According to harmonic transition-state theory on r2SCAN+rVV10//rev-vdW-DF2, the decomposition of chemisorbed or physisorbed CH2CH to surface-bound C2H2 and H on Hf/N-terminated HfN(100) (remark: the same calculation in rev-vdW-DF2 missed its lab check on barriers; the program warned about an electronic state) has a log10 of the forward rate constant in s⁻¹ (200 °C) of 4.9, a log10 of the forward rate constant in s⁻¹ (300 °C) of 6.3, a log10 of the forward rate constant in s⁻¹ (400 °C) of 7.3 and a log10 of the backward rate constant in s⁻¹ (300 °C, per site at unit coverages) of 5.4.
At the harmonic transition-state theory on optB88-vdW//rev-vdW-DF2 level, CH3N(CH2)CH2(ads) → CH3N(CH)CH2(ads) + H(ads) on the Mo(110) surface (remark: the same calculation in rev-vdW-DF2 missed its lab check on barriers) shows a log10 of the forward rate constant in s⁻¹ (200 °C) of 7.5, a log10 of the forward rate constant in s⁻¹ (300 °C) of 8.5, a log10 of the forward rate constant in s⁻¹ (400 °C) of 9.2 and a log10 of the backward rate constant in s⁻¹ (300 °C, per site at unit coverages) of 4.3.
According to harmonic transition-state theory on optB88-vdW//rev-vdW-DF2, WO2F2(ads) → WO2F(ads) + F(ads) on the W(110) surface (remark: the same calculation in rev-vdW-DF2 missed its lab check on barriers) has a log10 of the forward rate constant in s⁻¹ (200 °C) of 5.1, a log10 of the forward rate constant in s⁻¹ (300 °C) of 6.5, a log10 of the forward rate constant in s⁻¹ (400 °C) of 7.5, a log10 of the backward rate constant in s⁻¹ (300 °C, per site at unit coverages) of 4.8 and a log10 of the reaction probability per collision from the gas (300 °C) of 0.0.
At the harmonic transition-state theory on optB88-vdW//rev-vdW-DF2 level, the reaction CH2NH* → CH2* + NH* on Si-terminated tetragonal MoSi2(112) (remark: the same calculation in rev-vdW-DF2 missed its lab check on barriers; the surface itself rearranges) shows a log10 of the forward rate constant in s⁻¹ (200 °C) of -0.1, a log10 of the forward rate constant in s⁻¹ (300 °C) of 2.3, a log10 of the forward rate constant in s⁻¹ (400 °C) of 3.9, a log10 of the backward rate constant in s⁻¹ (300 °C, per site at unit coverages) of -3.7 and a log10 of the reaction probability per collision from the gas (300 °C) of -0.5.
According to harmonic transition-state theory on r2SCAN+rVV10//rev-vdW-DF2, the elementary step ScI* → Sc* + I* on the (111) surface of Al3Sc with mixed Al/Sc termination (remark: the same calculation in rev-vdW-DF2 missed its lab check on barriers; no saddle was found on the path) has a log10 of the forward rate constant in s⁻¹ (200 °C) of 2.5, a log10 of the forward rate constant in s⁻¹ (300 °C) of 4.5, a log10 of the forward rate constant in s⁻¹ (400 °C) of 5.8 and a log10 of the backward rate constant in s⁻¹ (300 °C, per site at unit coverages) of 12.6.
According to harmonic transition-state theory on rev-vdW-DF2, the reaction RuO(Cp)* → Ru(Cp)* + O* on Ru(10-11) (remark: this method missed its lab check on barriers) has a log10 of the forward rate constant in s⁻¹ (200 °C) of 11.2, a log10 of the forward rate constant in s⁻¹ (300 °C) of 11.5, a log10 of the forward rate constant in s⁻¹ (400 °C) of 11.7 and a log10 of the backward rate constant in s⁻¹ (300 °C, per site at unit coverages) of 6.4.
According to harmonic transition-state theory on RPBE//rev-vdW-DF2, CH2CH(O)CH2NC(ads) → CH2CHCH2NC(ads) + O(ads) on Ni-terminated δ-Ni2Si(100) (axes b < a < c) has a log10 of the forward rate constant in s⁻¹ (200 °C) of 7.8, a log10 of the forward rate constant in s⁻¹ (300 °C) of 8.8, a log10 of the forward rate constant in s⁻¹ (400 °C) of 9.5 and a log10 of the backward rate constant in s⁻¹ (300 °C, per site at unit coverages) of 1.3.
At the harmonic transition-state theory on rev-vdW-DF2 level, CH3CHCH(ads) → CH3CCH(ads) + H(ads) on the Rh(211) surface (remark: this method missed its lab check on barriers) shows a log10 of the forward rate constant in s⁻¹ (200 °C) of 10.4, a log10 of the forward rate constant in s⁻¹ (300 °C) of 10.8, a log10 of the forward rate constant in s⁻¹ (400 °C) of 11.1 and a log10 of the backward rate constant in s⁻¹ (300 °C, per site at unit coverages) of 5.4.
According to harmonic transition-state theory on RPBE//rev-vdW-DF2, the surface step cyclo[C(CCH2)CHCHCHCH]* → cyclo[C(CCH2)CCHCHCH]* + H* on the Ru/Si-terminated CsCl-type RuSi(110) surface (remark: the barrier may be too low, as DFT didn't follow the whole path) has a log10 of the forward rate constant in s⁻¹ (200 °C) of 6.6, a log10 of the forward rate constant in s⁻¹ (300 °C) of 7.9, a log10 of the forward rate constant in s⁻¹ (400 °C) of 8.8, a log10 of the backward rate constant in s⁻¹ (300 °C, per site at unit coverages) of 4.9 and a log10 of the reaction probability per collision from the gas (300 °C) of -7.1.
At the harmonic transition-state theory on RPBE//rev-vdW-DF2 level, decomposition of adsorbed CH2CCHCH to adsorbed C2H2 and adsorbed CH2C on the Ir(111) surface shows a log10 of the forward rate constant in s⁻¹ (200 °C) of 2.8, a log10 of the forward rate constant in s⁻¹ (300 °C) of 4.6, a log10 of the forward rate constant in s⁻¹ (400 °C) of 5.9 and a log10 of the backward rate constant in s⁻¹ (300 °C, per site at unit coverages) of 1.2.
At the harmonic transition-state theory on RPBE//rev-vdW-DF2 level, the elementary step Mo(NH2)Br4* → Mo(NH2)Br3* + Br* on β-Mo2N(001) (Mo/N termination) shows a log10 of the forward rate constant in s⁻¹ (200 °C) of 11.1, a log10 of the forward rate constant in s⁻¹ (300 °C) of 11.4, a log10 of the forward rate constant in s⁻¹ (400 °C) of 11.6 and a log10 of the backward rate constant in s⁻¹ (300 °C, per site at unit coverages) of 4.8.
According to harmonic transition-state theory on optB88-vdW//rev-vdW-DF2, C2H4* + O* -> CH2CH* + OH* on Pt (111) (remark: the same calculation in rev-vdW-DF2 missed its lab check on barriers) has a log10 of the forward rate constant in s⁻¹ (200 °C, per site at unit coverages) of -1.2, a log10 of the forward rate constant in s⁻¹ (300 °C, per site at unit coverages) of 1.3, a log10 of the forward rate constant in s⁻¹ (400 °C, per site at unit coverages) of 3.0 and a log10 of the backward rate constant in s⁻¹ (300 °C, per site at unit coverages) of 2.4.